Computed values

| compound | symmetry | method | result |
|---|---|---|---|
| ThFe3MnBi3O12 | R3, No. 146 | r2SCAN | formation enthalpy -1.88 eV/atom |
| V2HfCr3Te6 | P-31m, No. 162 | r2SCAN | anisotropy field μ0H_A (self-consistent r2SCAN) -7.2 T; κ (magnetic hardness, r2SCAN, self-consistent) 0.00; (BH)max upper limit (r2SCAN, self-consistent) 0 kJ/m³; μ_0M (r2SCAN) 0.33 T |
| NiCo4Mn4 | P-3m1, No. 164 | r2SCAN | net magnetic moment μ 2.50 Bohr magnetons per atom |
| SnPbBa | P2/m, No. 10 | HSE06 with spin-orbit coupling | E_inv (HSE06, negative for inverted bands) -1.97 eV |
| GaCoMn | I-4m2, No. 119 | r2SCAN | density 7.03 g/cm^3; cohesive energy 3.54 eV/atom; D(EF) 0.345 per eV per atom |
| Li3WO5H | Cc, No. 9 | HSE06 | calculated Eg^dir 4.40 eV; calculated fundamental gap including spin–orbit effects 4.28 eV |
| Ag2SbXeF11 | C2/c, No. 15 | r2SCAN+rVV10 | calculated electronic band gap 0.10 eV |
| Ga3AlO6 | P21/c | r2SCAN | net magnetic moment μ 0.00 Bohr magnetons per atom |